First-principles data

Crystal  Space group  System  Method  Remark  Result  measured
HfTiAg$_{10}$  I4/mmm  -  mBEEF  -  cell volume per atom 18 Å3/atom  -
Sr2CdGe2OS6  P-421m  -  HSE06 hybrid DFT  -  second-order elastic constant C$_{44}$ 13.75 GPa; Poisson's ratio (Hill) 0.312; polycrystalline longitudinal sound velocity 4.295 km/s; speed of sound (shear waves, polycrystal) 2.244 km/s; elastic Debye temperature θ$_{D}$ 257.6 K  -
TiIrZn$_{2}$ (110)  F$\bar{4}$3m  12.9 Å slab  optPBE-vdW  doubtful: it includes the strain energy of another functional's geometry  E$_{surf}$ 1.5 J/m²  -
ThRuSi$_{3}$  I4mm  point defect H$_{i}^{×}$, calculated in a cell of 25 atoms  HSE06 hybrid DFT  -  mean density of states in a window of roughly ±0.4 eV centred on E$_{F}$ 0.277 states/eV per atom  -
Ni$_{5}$SiSeS  Cmcm  -  rev-vdW-DF2  -  E$_{form}$ -0.5 eV atom⁻¹  -
BaRhPt$_{2}$Ga$_{4}$  R$\bar{3}$m  -  BEEF-vdW  -  mean density of states in a window of roughly ±0.2 eV centred on E$_{F}$ 0.490 states/eV per atom  -
Ni$_{2}$Cu$_{3}$Al$_{3}$  P$\bar{6}$2m  point defect V$_{Cu}^{×}$, pure-element reservoirs, 24-atom supercell  r2SCAN meta-GGA  -  formation energy E$_{f}$ 1.0 eV  -
AuAl$_{8}$ (001)  I4/mmm  6.0 Å slab  DFT-LDA  doubtful  mean density of states in a window of roughly ±0.2 eV centred on E$_{F}$ 0.395 states/eV per atom  -
La$_{2}$Sc (10$\bar{1}$0)  R32  5.3 Å slab  HSE06 hybrid DFT  -  calculated electronic band gap 0.0 eV  -
tetragonal CsAuBr3 perovskite(100) surface  I4/mmm, #139  t_film = 3.8 Å  HSE06@PBE  -  calculated E$_{g}$^dir 1.645 eV  bulk CsAuBr3 (distorted perovskite, I4/mmm): optical gap 1.6 eV (optical reflectivity)
Ti$_{2}$Ru$_{3}$Al (101)  P4/mmm  8.6 Å slab  PBEsol+DMFT  -  largest paramagnetic-state d-shell local moment at long times 0.104 μ_B; largest instantaneous d-shell magnetic moment 1.572 μ_B; quasi-particle mass in units of the bare band mass 1.137  -
Y$_{4}$AgIn (110)  P4/mmm  10.0 Å slab  GGA-PBEsol  -  mean density of states in a window of roughly ±0.2 eV centred on E$_{F}$ 1.306 states/eV per atom  -